interstitial H near the interface of pseudomorphic Si0.5Ge0.5 on Si(001), 6.8 Å on the Si side of interface 1, coordinated by 2 Si at charge +1 and by 1 Si at charge -1 by r²SCAN (remark: one site in one model; a metastable level in HSE06; the same calculation in HSE06 missed its lab check) => (+1/0) charge transition level above the VBM of Si0.5Ge0.5 0.12 eV, (0/-1) charge transition level above the VBM of Si0.5Ge0.5 0.01 eV
O-deficient orthorhombic Pca2_1 Hf0.75Zr0.25O2 with uncompensated vacancies on 3.12% of the O sites, zero pressure, single Hf24Zr8O62 SQS realization, uniform (no nucleation or domain walls) switching through the tetragonal phase by DFT-LDA (remark: the same calculation in r2SCAN+rVV10 missed its lab check; real films switch at far lower fields) => Ec,int from the path's maximum slope, forward direction 16.2 MV/cm, intrinsic coercive field from max. dE/dP along the path, backward switching 16.7 MV/cm
short-circuited Al(111)/wurtzite ZnO(0001)/Al(111) capacitor, 8 cation planes thick, fcc Al strained to fit the film, single domain by r²SCAN+rVV10 (remark: not checked against measurements) => avg. out-of-plane polar cation–anion offset (bulk) 0.63 Å
gas-phase dissociative ionization e⁻ + ZnEt(iBu) → ZnEt + iBu⁺ (rearranged) + 2 e⁻ by ωB97M-V//ωB97X-D3(BJ) (remark: not checked against measurements) => minimum energy thermochemically required for the reaction at 0 K 9.30 eV
(001)-oriented ferroelectric KNbO3 film (P4mm) sandwiched between short-circuited TiC(001) electrodes, 16 cation planes thick, ending in NbO2 below and KO above, rock-salt TiC strained to fit the film, abrupt single-domain model, polarized away from the top interface by LDA on r²SCAN+rVV10 geometries (remark: the same calculation in HSE06 missed its lab check; the electrode is strained by up to 8.1%; sensitive to the k-mesh; carriers spilled into the film in r2SCAN+rVV10, so barriers and fields reflect a pinned band edge, not the interface) => electron injection barrier at the electrode from which the polarization points away 0.06 eV, electron Schottky barrier height with polarization pointing toward the interface -0.46 eV, Schottky barrier for holes ΦBp (P away from the contact) 1.46 eV, φBp at the interface where P points from the film into the electrode 1.97 eV
(Ga, H) co-doped anatase TiO2 (1 Ga_Ti + 1 H_i in 8 f.u.), most stable arrangement identified, P1 cell fully relaxed at 0 GPa by DD-PBE0 on r²SCAN+rVV10 geometries (remark: not checked against measurements) => computed E_gap 3.57 eV
P21/c ZrO2, +1% biaxial strain relative to the polar phase's (001) plane, lowest-energy orientation for this phase by r²SCAN (remark: not checked against measurements) => pseudocubic lattice parameter, shortest axis 5.123 Å, intermediate pseudocubic lattice constant 5.272 Å, maximum pseudocubic lattice parameter 5.339 Å
gas-phase reaction Zn(tBu)2 → ZnH(tBu) + Me2C=CH2 by PBE0-D3(BJ) => size of the imaginary frequency along the reaction coordinate at the transition state 900 cm⁻¹, breaking C-H bond length in the transition state 1.612 Å, breaking Zn-C bond length in the transition state 2.089 Å, length of the incipient Zn-H bond at the first-order saddle point 1.674 Å
ZrO2:Mg (Pca2₁, 3.12% cation-site substitution, 1.56% of O sites vacant for charge balance), unstressed, one Zr31MgO63 special quasi-random structure, single-domain, long axis labelled 1, positive 3 along the polarization relative to the fluorite parent phase by r²SCAN+rVV10 (remark: not checked against measurements) => d33 -2.2 pm/V, d31 -2.2 pm/V, d32 -3.4 pm/V, d15 -3.0 pm/V, d24 8.8 pm/V, clamped-film piezoelectric coefficient d33,f along c -3.95 pm/V
CH2N on W(110) by optB88-vdW//rev-vdW-DF2 (remark: the same calculation in rev-vdW-DF2 missed its lab check) => energy of formation from CH4(g), NH3(g) and H2(g) -0.30 eV
the 180° domain wall on (100) in polar orthorhombic (Pca21) HfO2, with the tetragonal pattern kept and the polar layers in register, strained across the polar axis by -1.5% along a and 0% along b by LDA on r²SCAN+rVV10 geometries (remark: not checked against measurements) => domain wall formation energy per unit area 256.8 mJ/m², wall-migration barrier for the entire wall advancing one step, each O staying in its own cation tetrahedron 101.0 mJ/m²
Ca/Hf co-substituted wurtzite GaN with cation-site fractions of 16.7% Ca and 16.7% Hf, (0001)-oriented film at 0% biaxial strain, single Ga32Ca8Hf8N48 special quasirandom structure by DFT-LDA (remark: the same calculation in HSE06 missed its lab check) => computed E_gap (counting any defect levels) 1.44 eV
a-SiOCN containing 11 at.% H (Si40O40N18C10H14 cell), reaction Si-O + HF → Si-F + H-O of one molecule with one Si-O bond, r(Si–O) = 1.64 Å, θ(Si–O–Si) = 144°, one bond selected for low E_product, attacked Si CN = 3 (O) + 1 (C), leaving O CN = 2 (Si) by r²SCAN+rVV10 (remark: this method missed its lab check on reaction energies; the glass is a bond-switching model) => energy of the product minus that of the free molecule plus the empty glass -1.44 eV
migration of the B atom deeper into Al3Ta at its Al-terminated (110) surface, B coverage 1.4 atoms/nm², from the most stable surface site to the most stable subsurface site up to 2.15 Å deep by BEEF-vdW on rescaled rev-vdW-DF2 geometries (remark: not checked against measurements; a lower route may have been missed; the saddle leads to a state with a displaced host atom) => overall energy barrier without zero-point correction 0.46 eV
tetragonal Au4Lu [I4/m], after r2SCAN structural relaxation by r²SCAN => vF (Fermi-surface average) 9.16 ×10⁵ m/s
uncovered (0001) face of ruthenium, band of the antisymmetric deformation of CH3 bonded to Si (mixed with the antisymmetric deformation of CH3 bonded to Ru and Si; 2 modes per cell) at the reacting site before the step Cl* + SiMe3* → SiMe3Cl (earlier: SiMe3Cl dissociates at its bond to Cl), computational cell 1.0 nm² in area by GGA-PBEsol (remark: not checked against measurements) => surface-normal component of the infrared intensity per cell 0.2 km/mol
interstitial H near the interface of SiO2 on Si0.75Ge0.25(001) strained to Si, 3.9 Å into the Si0.75Ge0.25 from interface 2, bonded to 2 Si at charge +1, bonded to 1 Si at charge -1, Fermi level at the VBM of Si0.75Ge0.25, against H2 molecules by HISS (remark: one site in one model; not checked against measurements) => formation energy of the +1 charge state 0.86 eV, formation energy of the 0 charge state 1.67 eV, formation energy of the -1 charge state 2.34 eV
reaction Co(iPr-amd)2* → Co(CH3CH(CH2)NC(CH3)NCH(CH3)CH3)(iPr-amd)* + H* on Co(0001), iPr-amd: N,N'-diisopropylacetamidinate by optB88-vdW//rev-vdW-DF2 (remark: this method puts whole depositions too far uphill) => reaction energy E_rxn, non-interacting separate adsorbates -0.36 eV
cubic TiN (titanium(III) nitride) [Fm-3m], W impurity, chemical potentials bounded by the elemental phases or spontaneous vacancy formation, competing compounds not considered by RPBE on r²SCAN geometries (remark: the same calculation in r2SCAN missed its lab check) => equilibrium activation energy for diffusion by the Ti vacancy mechanism, relative to its most stable site (Ti-rich limit) 5.62 eV, N-rich equilibrium activation enthalpy of diffusion via V_Ti, with its most stable site as the zero of energy 3.85 eV
an antiparallel bilayer of CdI2-type ZnCl2 on H-MoTe2 in AbA CbA stacking, sites lettered from the bottom, anions in capitals, strained to a common lattice by rev-vdW-DF2 (remark: not checked against measurements; sensitive to the choice of valence shells) => total energy referenced to the AbA BaC-stacked structure 6.78 meV per unit cell, interlayer spacing d (between the facing atomic planes) 3.408 Å
clean (111) facet of Cu, reaction RuCp2 → C10H9Ru* + H* (by C-H scission; RuCp2 = bis(cyclopentadienyl)ruthenium) at a full inhibitor layer of acetylacetone (enol) (bound by Hacac → C5H7O2* + ½ H2; 2.7 per nm²), less one molecule per cell,, 1.48 nm² supercell, gas pressure 10 Pa by transition-state theory on rev-vdW-DF2//r²SCAN+rVV10 (remark: not checked against measurements; the inhibitors move aside, over an unknown barrier; with estimated vibrations) => Arrhenius activation energy referenced to the adsorbed state at 250 °C 1.32 eV, log10 of the first-order rate constant for reaction of the adsorbed species, in s⁻¹, at 250 °C 0.0, lg(k_rev/s⁻¹), T = 250 °C 4.9, decadic logarithm of the reaction probability per incident molecule at 250 °C -9.3
bare amorphous InGaZnO4 substrate, Xe atom (bonded to Zn of the surface) of reacted XeF2 (split into Xe (on Zn) and 2 × F (on Ga)), θ = 0.86 nm⁻² by PBEsol ΔSCF on r²SCAN+rVV10 geometries (remark: not checked against measurements; one small patch, and a learned potential made the glass; other products may be lower) => ΔBE(Xe 3d5/2) vs. gas-phase XeF2 (reference Xe bonded to 2 F) -2.97 eV
amorphous organosilicate dielectric (SiCOH) averaging 0.33 methyl groups per silicon atom (simulated as Si30C10O55H30), one Cl2 molecule, most favorable site in one cell, center to nearest glass atom 2.51 Å before insertion, shortest contact after insertion 2.92 Å for Cl–H by PBE0-D3(BJ) on r²SCAN+rVV10 geometries (remark: not checked against measurements; the glass is a bond-switching model) => binding energy of the dissolved species in the host (free gas as zero, negative if bound) -0.50 eV
amorphous HfO2 sandwiched between two Ru(0001) electrodes, Hf atom (bonded to 5 O at 2.02 to 2.11 Å and 1 Ru at 2.82 Å; 2.7 Å into the amorphous HfO2 from the electrode's outer plane) in a stack by r²SCAN ΔSCF (remark: atoms' shifts narrowly missed their lab check; one small model of the interface; the stack has a lower, rebuilt form; the oxide's binding energies are probably too high) => Hf 4f binding energy relative to gas-phase HfF4 (solid referenced to the Fermi level, gas to the vacuum level) -9.44 eV
uncovered (110) face of molybdenum, intact adsorbed EtI, θ = 0.89 nm⁻² by r²SCAN on r²SCAN+rVV10 geometries (remark: at best metastable, as a reacted form is lower) => Φ (with adsorbate) 3.78 eV
α-cristobalite SiO2(101) with 4.9 single silanols per nm², Cl atom (bonded to Si; accepting an H bond from O; one of 2 alike) of intact adsorbed SiCl2, coverage 0.61 per nm² by HSE06 ΔSCF on r²SCAN+rVV10 geometries (remark: its lab check passed, but had no case like this; at best metastable, as a reacted form is lower) => Cl 2p3/2 XPS peak position on a binding-energy scale zeroed at the adsorbate-free surface's vacuum level and calibrated with one measured line 204.69 eV
gaseous [(GaH3)2]⁺, doublet, in loosely held pieces, cation of: gallium trihydride dimer by ωB97X-D3(BJ) => lowest net atomic charge on Ga from Hirshfeld population analysis 0.47 e, Hirshfeld charge of the most positive gallium atom 0.56 e, lowest net atomic charge on H from Hirshfeld population analysis -0.04 e, Hirshfeld charge of the most positive hydrogen atom 0.07 e, lowest Hirshfeld spin population on a single Ga atom 0.37, maximum Hirshfeld spin population ρs(Ga) 0.38
amorphous oxide with a metal composition of In:Ga:Zn = 3:1:2, Ga atom (bonded to 4 O; 3.03 Å from the defect) at interstitial H (charge -1; as a hydroxyl; nearest metals Zn at 2.4 Å, Zn at 2.4 Å, In at 2.6 Å, In at 2.7 Å and In at 2.9 Å) by r²SCAN (remark: not checked against measurements; a learned potential made the glass; the structure isn't a minimum in HSE06; it may ionize in a larger cell; metals trap two of the electrons, and in HSE06 such forms are almost never as stable as charge +1; includes a lasting rearrangement of the glass; without the cell's charged background, about 0.2 eV higher per unit of positive charge; with the core hole its sign may differ) => initial-state chemical shift of the Ga 1s binding energy from its mean in the defect-free film -0.45 eV, initial-state contribution to the Ga 1s binding energy shift, referenced to the same atom with no defect present -0.53 eV
Mg at the Σ11 (113)[1-10] symmetric tilt grain boundary in fcc Ir, sitting substitutionally on Ir positions, solute excess counted as 1.17 solute atoms per nm² by r²SCAN + Landauer transport (remark: this method missed its lab check on pure metals' clean boundaries; may not be converged) => solute-induced increase in specific grain boundary resistance 0.095 fΩ m², area-specific resistance 0.379 fΩ m², mean electron reflection probability 43.6 %, Landauer conductance per unit area 1.150 ×10¹⁵ S/m²
Si(100)-p(2×2) (clean, buckled dimers), C atom (bonded to 3 H and C) of intact adsorbed BuSH, θ = 0.85 nm⁻² by r²SCAN ΔSCF on r²SCAN+rVV10 geometries (remark: not checked against measurements) => core-level C 1s binding-energy shift (relative to C bonded to 3 H and C in gaseous BuSH) -0.87 eV, initial-state part of the C 1s shift (relative to C bonded to 3 H and C in gaseous BuSH) 0.85 eV, final-state (screening) part of the C 1s shift (relative to C bonded to 3 H and C in gaseous BuSH) -1.72 eV
hexagonal GaAs (gallium monoarsenide) [P6_3mc], (0001) intrinsic stacking fault with ...ABABCACA... stacking by LDA on r²SCAN geometries => planar fault energy -56.3 mJ/m²
dissociation of adsorbed N2H4 into 2 adsorbed NH2 on Rh(111) at a Cl precoverage of 6.0 nm⁻², slab area 1.01 × 10⁻¹⁴ cm² per cell by RPBE//rev-vdW-DF2 (remark: the barrier may be too low, as DFT didn't follow the whole path) => transition-state energy relative to the adsorbed reactant 0.77 eV, reverse barrier height, Eb,rev, from products at infinite separation on the surface 1.36 eV, ΔΔE_TS (covered − clean, each vs. gas phase) 0.32 eV